Simulation summary

Q: What does r²SCAN give for MnCoNi6 (P4/mmm) (remark: doubtful: it includes the strain energy of another functional's geometry)?
A: The formation energy is -0.10 eV atom⁻¹.

Task: estimate the PBEsol result for MnCo3 (Pm-3m) (remark: doubtful).
Answer: electronic density of states near the Fermi level (within about 0.2 eV) 1.403 states/eV per atom and spin polarization near EF 33.28 %

Task: estimate the MACE-MPA-0 (machine-learned potential) result for Fe2GaO4 (Imma) ((001) biaxial strain, ε = +1.2%).
Answer: volume per atom 11.4 Å³ per atom

Q: What does LDA give for Hf2Ta3C5 (R-3m) (remark: doubtful: it includes the strain energy of another functional's geometry)?
A: The formation energy is -0.92 eV atom⁻¹.

Q: What does PBE give for β-tridymite SiO2 (P63/mmc) (applied [0001]–[1-100] shear of +2.25%)?
A: The avg. NN distance rNN is 1.615 Å, the shortest Si–neighbor distance in the first coordination shell is 1.612 Å and the first-shell Si bond distance (max.) is 1.620 Å.

Q: What does PET-OMat-S (machine-learned potential) give for Ti3VSi8 (Amm2)?
A: The formation energy is -0.49 eV atom⁻¹.

Q: What does PBEsol give for Na2CuClBr2 (P3m1)?
A: The volume per atom is 21.9 Å³ per atom.

Task: estimate the PBEsol result for CoAl2O4 spinel.
Answer: lattice parameter a 8.084 Å, density 4.448 g/cm³, avg. NN distance rNN 1.920 Å, shortest O–neighbor distance in the first coordination shell 1.916 Å and first-shell O bond distance (max.) 1.944 Å
Measurements on it find a = 8.097 Å (spinel, powder, XRD Rietveld refinement) and a density of 4.37 g/cm³ (cubic).

Task: estimate the PBE result for Ba2TiSnO6 (P4/mmm) (under uniaxial strain of +1.2% in the [001] direction).
Answer: mean transverse strain ε_trans -0.302 %

Q: What does r²SCAN give for Sr3PdVO6 (R-3c)?
A: The net magnetization is 0.00 μ_B/atom.

Q: What does revPBE give for Sr2CaTi2O7 (I4mm) (+2.25% equibiaxial strain in (100), other strain components zero)?
A: The calculated Eg is 1.79 eV.

Task: estimate the SevenNet-l3i5 (machine-learned potential) result for PdCoGeSi (P4mm) (remark: doubtful: it relaxed to a cell whose proportions differ from the given one's by over 8%).
Answer: bulk elastic modulus 132 GPa